[r2SCAN] Ca2PdSn [Amm2]: field gradient Vzz (Pd) = -7.09 ×10²¹ V/m², field gradient's asymmetry (Pd) = 0.49, quadrupole coupling size (Pd) = 113 MHz, highest NQR line (Pd) = 32.5 MHz, field gradient Vzz (Sn) = -11.7 ×10²¹ V/m², field gradient's asymmetry (Sn) = 0.38